DFT results

DFT-r2SCAN predicts that La2In2Ga (C2/m) has an interband part of Im ε(ω) at a photon energy of 3 eV of 11 and an interband part of Im ε(ω) at a photon energy of 5 eV of 8.5.

DFT-r2SCAN predicts that Ho3Ni6Si2 (Im-3m) has an interband part of Im ε(ω) at a photon energy of 3 eV of 11 and an interband part of Im ε(ω) at a photon energy of 5 eV of 7.7.

DFT-r2SCAN predicts that Ca2Rh5ZnP2 (P4/mbm) has an interband part of Im ε(ω) at a photon energy of 0.5 eV of 50, an interband part of Im ε(ω) at a photon energy of 0.75 eV of 33, an interband part of Im ε(ω) at a photon energy of 1 eV of 38, an interband part of Im ε(ω) at a photon energy of 1.25 eV of 28, an interband part of Im ε(ω) at a photon energy of 1.5 eV of 22 and an interband part of Im ε(ω) at a photon energy of 2 eV of 20.

r2SCAN+U+rVV10 gives Li4MnBr6F (F-43m) an interband part of Im ε(ω) at a photon energy of 0.5 eV of 6.2, an interband part of Im ε(ω) at a photon energy of 0.75 eV of 2.7, an interband part of Im ε(ω) at a photon energy of 1 eV of 4.4, an interband part of Im ε(ω) at a photon energy of 1.25 eV of 2.0, an interband part of Im ε(ω) at a photon energy of 1.5 eV of 0.15 and an interband part of Im ε(ω) at a photon energy of 2 eV of 0.29.